LaAu2GaSn in P4/nmm, (001) surface, ending in half a plane of Au over Sn / DFT-r2SCAN / specific surface energy 0.85 J m⁻²
orthorhombic LuZn$_2$ in Imma, #74, (101) face, terminated by 2 Zn over Lu / DFT-r2SCAN / specific surface energy 1.62 J m⁻²